DFT results

| Compound | Case | Functional | Remark | Activation barrier from the separately adsorbed reactants [eV] |
|---|---|---|---|---|
| reaction of adsorbed Al(CH$_3$)$_2$ with adsorbed MoF$_6$ to form adsorbed Al(CH$_3$)$_2$F and MoF$_5$ on Mo(110) | - | r2SCAN+rVV10//rev-vdW-DF2 | the same calculation in rev-vdW-DF2 missed its lab check; an adsorbed state has a lower form, perhaps behind a barrier; only an estimate, as no saddle converged; the top lies below the separated reactants or products | -0.31 |
| the reaction Ru(hfac)* + O* → Ru(CF3C(O)CC(CF3)O)* + OH* on Ru(0001) | hfac: hexafluoroacetylacetonate | optB88-vdW//rev-vdW-DF2 | the same calculation in rev-vdW-DF2 missed its lab check; the barrier may be far too high, as the path may not begin at the reactant's lowest pose | 1.57 |